When gaseous CH2=NH (name: methanimine) is calculated with binary-encounter-Bethe (BEB) theory on Hartree-Fock orbitals with an ωB97M-V threshold (remark: not checked against measurements), the total ionisation cross section σ$_{ion}$ for 12 eV electrons is 0.127 Å², the total ionisation cross section σ$_{ion}$ for 15 eV electrons is 0.622 Å², the total ionisation cross section σ$_{ion}$ for 20 eV electrons is 1.51 Å², the total ionisation cross section σ$_{ion}$ for 30 eV electrons is 2.99 Å², the total ionisation cross section σ$_{ion}$ for 50 eV electrons is 4.33 Å² and the total ionisation cross section σ$_{ion}$ for 70 eV electrons is 4.67 Å².
When a Ga atom (with a share of the trapped electrons; neighbours O at 1.81, 1.87 and 1.88 Å; nearest metal Ga at 2.71 Å; 1.64 Å from the defect) at an O vacancy (charge 0; the missing O was bonded to 2 Ga and 1 Zn; nearest metals Ga at 1.4 Å, Ga at 1.6 Å, Zn at 1.7 Å, Ga at 3.1 Å and Ga at 3.5 Å) in a-In–Ga–Zn–O with cation ratio In:Ga:Zn = 1:1:4 is calculated with r²SCAN (remark: a learned potential made the glass), the change in s-orbital occupation in the atomic sphere relative to the same atom in the defect-free structure is 0.05.
When yttrium- and vanadium-doped TiO$_2$ anatase (1 Y and 1 V in place of titanium in 8 formula units) (lowest-energy configuration found, zero stress, space group Cm, ideal anatase axes with a ≤ b) is calculated with PBEsol (remark: not checked against measurements; functionals give different space groups; includes local shifts around the defects), the average polar displacement of Ti along a is 0.007 Å, the mean Ti polar displacement ⟨u$_b$⟩ is 0.000 Å and the mean polar displacement Δ_Ti along c is 0.018 Å.
When Hf2PbC [P63/mmc] (r2SCAN structure) is calculated with r2SCAN + SOC + Boltzmann transport with a constant relaxation time (remark: the same calculation in r2SCAN missed its lab check on Hall coefficients for a constant mean free path; so anisotropic that a polycrystal's value can lie far from the mean), the ordinary R$_H$ (B ∥ a, B → 0, 295 K) is -8.49 ×10⁻¹⁰ m³/C, the R$_H$ (ordinary, B → 0, B ∥ c, T = 295 K, negative if electron-like) is -0.930 ×10⁻¹⁰ m³/C and the ordinary ⟨R$_H$⟩ (295 K, B → 0, orientation average) is -5.97 ×10⁻¹⁰ m³/C.
We ran optB88-vdW//rev-vdW-DF2 on the CN adlayer on the Si-terminated ZrSi$_2$(021) surface (c < a < b) (lateral cell area: 0.92 nm²) (remark: not checked against measurements; the surface itself rearranges; may be far too high, as forms that rebuild the surface were set aside) and found that its average formation energy per adsorbate at a coverage of 15.3 nm⁻², relative to gas-phase CH$_4$, NH$_3$ and H$_2$ is 2.20 eV.
When the product complex of the gas-phase protolysis TiCl4 + N2H4 → Ti(NH2NH)Cl3 + HCl (singlet) is calculated with PBE0-D3(BJ)//ωB97X-D3(BJ) (remark: not checked against measurements), the 298 K enthalpy referenced to the isolated reactants is -17.2 kJ mol⁻¹.
We ran PBEsol (partly with r2SCAN force constants) + T-matrix and Boltzmann transport on C at the P position in zinc blende BP [F$\bar{4}$3m, cubic] (defect charge -1, carrier-phonon scattering not included) (remark: the same calculation in r2SCAN missed its lab check on dopants that give free carriers; from a small supercell, whose images affect the defect strongly) and found that its threshold defect concentration (10% decrease in lattice thermal conductivity κ$_{lat}$, 300 K) is 2.8e+19 cm^-3 and its threshold defect concentration (50% decrease in lattice thermal conductivity κ$_{lat}$, 300 K) is 4.4e+20 cm^-3.
We ran HSE06 on LaOs$_2$Si$_2$ [I4/mmm, tetragonal] (r²SCAN geometry) and found that its ρλ along the a axis at constant λ is 25.0 ×10⁻¹⁶ Ω m², its ρ₀λ product along c (constant mean free path approximation) is 10.1 ×10⁻¹⁶ Ω m² and its resistivity × mean free path (constant MFP, based on direction-averaged conductivity) is 16.7 ×10⁻¹⁶ Ω m².
We ran rev-vdW-DF2 on the reaction CH2NH2* → CH2NH* + H* on Al-terminated Al3Ti(110) (remark: not checked against measurements) and found that its ΔE$_r$ (each adsorbed species calculated separately) is 0.15 eV.
When interstitial O in amorphous In-Zn oxide (In:Zn = 1:5) (at a site where it rests at charge 0 as a peroxide ion, with O bonded to In at 2.16 Å, In at 2.21 Å, and O bonded to Zn at 1.97 Å, Zn at 2.00 Å, Fermi level at the conduction band minimum, against ½O2) is calculated with HSE06 (relaxed in HSE06) (remark: a learned potential made the glass; not checked against measurements, and a related check on crystals missed; one site in one model; a lower form of another sort isn't counted), the formation energy in charge state -1 is 0.20 eV.
We ran scalar-relativistic r2SCAN on the isolated neutral Li–V diatomic system (lowest-energy spin-unrestricted solution found) and found that its expectation value of the total spin-squared operator S² at r = 2.2 Å is 6.09.
We ran r²SCAN on an extra Mo atom in amorphous GeSe2 (charge 0, mean over cells' lowest sites) (remark: a learned potential made the glass; the guest binds to a flaw of the glass in some cells) and found that its QTAIM charge of Mo is 1.15 e and its total magnetic moment is 0.7 Bohr magnetons.